DFT results

GGA-PBEsol gives a (010) thin film of MnPdTe<sub>4</sub> (t<sub>film</sub> ≈ 8 Å, surface ∥ parent {11-20}_hex, Cd replacing the outermost Mn) a ⟨d<sub>NN</sub>⟩ of 2.639 Å, a thickness between the outermost atoms of 6.309 Å and a substituent–host NN distance in the slab of 2.762 Å.
r²SCAN predicts that the (001) face of PdIn (P2<sub>1</sub>3) (7.8 Å thick) has a ⟨d<sub>NN</sub>⟩ of 2.696 Å, a distance between the top and bottom atomic planes of the slab of 6.121 Å and a minimum nearest-neighbour distance of 2.662 Å.